First-principles data

Task: estimate the DFT (LDA) result for an In substitutional on Bi (site 7 of 8) in ordered Bi₂S₁.₅Se₁.₅ in Pm, monoclinic (1 out of 16).
Answer: ΔE_sub -0.14 eV

Q: What does DFT (LDA) give for a Sb substitutional on C in Si₄GeC₃ in P-43m, cubic (1 out of 12) (remark: doubtful: it includes the strain energy of another functional's geometry)?
A: The ΔE_sub is 1.13 eV.

Q: What does MACE-MPA-0 (machine-learned potential) give for a Ga substitutional on Si (site 1 of 5) in SnSi₅C₆ in P3m1, trigonal (1 out of 15)?
A: The ΔE_sub is 1.27 eV.

Q: What does DFT (r2SCAN) give for an Al substitutional on Cu in BaCu₂As₂ in I4/mmm, tetragonal (1 out of 10)?
A: The ΔE_sub is -0.84 eV.